First-principles data

At the GGA-PBEsol level, the (10-10) face of Cs2LaAgI6 in P-3m1 (21.7 Å film) shows a specific surface energy of 0.06 J/m^2. At the r²SCAN level, the (110) face of stishovite (SiO2) (8.9 Å film) shows a specific surface energy of 1.51 J/m^2. Experiment gives SiO2 (amorphous) a mean surface energy of 0.27 J/m² (surface enthalpy). According to r²SCAN, the (101) face of AgCu in P4/nmm (8.3 Å film) has a specific surface energy of 1.31 J/m^2. According to r²SCAN, the (110) surface of NbPt3Al2 in P4/mmm (8.0 Å film) has a specific surface energy of 1.84 J/m^2. According to PET-MAD-S 1.6 (machine-learned potential), the (100) face of AgPSe in Pnma (12.3 Å film) has a specific surface energy of 0.15 J/m^2. At the GGA-PBEsol level, the (010) face of Ag5Cu4 in Fmmm (8.1 Å film) shows a specific surface energy of 1.33 J/m^2. At the PET-OMAD-S (machine-learned potential) level, the (110) face of Pb2CdSeTe2 in C2/m (4.2 Å film) shows a specific surface energy of 0.29 J/m^2. At the r²SCAN level, the (100) surface of RaI4 in P-1 (11.6 Å film) (remark: doubtful: it includes the strain energy of another functional's geometry) shows a specific surface energy of 0.14 J/m^2. At the GGA-PBEsol level, the (100) face of In5P3As2 in C2 (4.7 Å film) shows a specific surface energy of 0.89 J/m^2. According to HSE, the (11-20) face of NaGeBiTe3 in P3m1 (4.3 Å film) has a specific surface energy of 0.15 J/m^2. At the MACE-MPA-0 (machine-learned potential) level, the (010) face of Au2Cu in Pnma (8.0 Å film) shows a specific surface energy of 0.94 J/m^2. According to r²SCAN, the (100) face of EuCrO4 in I41/amd (3.6 Å film) has a specific surface energy of 0.50 J/m^2.